ZrTaAg8 [C2/m]; DFT (LDA); computed E_gap: 0.0 eV
As₂Be [C2/c, No. 15], under biaxial strain of +0.8% in the (001) plane; DFT-HSE06; computed E_gap: 1.0 eV
CrPt₇ [Fm3̄m, No. 225]; LAK; computed E_gap: 0.0 eV
H₆Rb₃Rh [Fm3̄m, No. 225], pressure: 6 GPa; DFT-HSE06; computed E_gap: 5.0 eV
Hf2NbTe6 [P-31m], P-31m order with 67% unlike pairs; DFT-r2SCAN; computed E_gap: 0.0 eV
F₃P [Ama2, No. 40], under biaxial strain of -0.75% in the (100) plane; HSE06+D3; computed E_gap: 7.3 eV
C₁₆H₄F₆P₂Se₂ [P1̄, No. 2], pressure: 1.5 GPa; HSE06+D3; computed E_gap: 1.9 eV
CdSn3Te4 [R-3m]; DFT-HSE06 (remark: doubtful: so small a gap may close between the k-points); computed E_gap: 0.1 eV; vs observed: CdSn3Te4 (rock salt, Fm-3m): optical gap = 0.8 eV (film, 298 K, direct, approximate, optical transmission)
Pd₅TaZn₄ [P4/mmm, No. 123]; DFT (LDA); computed E_gap: 0.0 eV
MoN₂Ta₃ [P3m1, No. 156], under biaxial strain of -3% in the (0001) plane; DFT-HSE06; computed E_gap: 0.0 eV
Cd7ZnSeTe7 [R3m], +2% biaxial strain in the (0001) plane, other dimensions held; DFT-PBEsol; computed E_gap: 0.3 eV
Al₄CuPt₂ [C2/m, No. 12]; rev-vdW-DF2; computed E_gap: 0.0 eV
HfO₆Sr₂Zr [Fm3̄m, No. 225], constrained to the Sr₂ZrTiO₆ lattice; LDA+U; computed E_gap: 3.6 eV
ordered Hf₀.₅Ti₁.₅N [Imma, No. 74], constrained to the Ti₃VN₂ lattice; DFT-PBEsol; computed E_gap: 0.0 eV
21R-SiC [R3m], +6.75% shear strain between [1-100] and [0001]; GFN1-xTB (tight binding); computed E_gap: 2.0 eV; vs observed: unstrained SiC (21R, R3m): band gap = 2.86 eV (exciton energy gap, at 4.2 or 6 K)
C₈H₂I₄O₄ [C2/m, No. 12], pressure: 4.5 GPa; DD-RSH-CAM; computed E_gap: 3.4 eV
CuFe₄Ge₂Ir [P4̄m2, No. 115]; rVV10; computed E_gap: 0.0 eV
Au₆BiIn₅ [R32, No. 155], +3% [11̄00] uniaxial strain; HSE12; computed E_gap: 0.0 eV
Ag₂GeSe₃TeZn [Amm2, No. 38]; WC; computed E_gap: 0.0 eV
PtS₄Se₂Ta₂ [C2/m, No. 12]; DFT (LDA); computed E_gap: 0.0 eV
Cd₂Pb₂Se₅Sn [P1̄, No. 2], pressure: 2 GPa; HSE12s; computed E_gap: 0.8 eV
MgO₄W [I4₁/a, No. 88]; DFT-PBEsol; computed E_gap: 2.9 eV; vs observed: MgO4W (wolframite, P2/c): band gap = 4.06 eV (direct, optical absorption)
BiCa₂O₆Sb [C2/m, No. 12]; HSE06@PBE; computed E_gap: 3.3 eV
C₄H₉NO₃ [P2₁2₁2₁, No. 19]; rVV10; computed E_gap: 5.0 eV